Simulation summary

Q: What does HSE give for RbKPdTe<sub>2</sub> (No. 44)?
A: The theoretical least direct gap is 1.77 eV.

Q: What does HSE give for TiGe<sub>2</sub>O<sub>6</sub> (No. 146)?
A: The theoretical least direct gap is 4.52 eV.

Task: estimate the HSE result for BeSbAs (No. 33).
Answer: theoretical least direct gap 1.66 eV

Task: estimate the HSE result for Fe2P-type barium diiodide.
Answer: theoretical least direct gap 3.88 eV

Task: estimate the HSE result for RbCaSb (No. 129).
Answer: theoretical least direct gap 2.30 eV

Q: What does r²SCAN give for CuAu-type copper thiogallate?
A: The theoretical least direct gap is 0.87 eV.
In experiments on CuGaS2 (I-42d), the band gap is 2.43 eV.

Q: What does HSE give for KNaBe<sub>2</sub>F<sub>6</sub> (No. 8)?
A: The theoretical least direct gap is 8.97 eV.

Q: What does HSE give for stannous sulfide (SnS) (No. 62)?
A: The theoretical least direct gap is 0.98 eV.
Experimentally, it has a smallest direct gap of 1.3 eV (orthorhombic, approximate).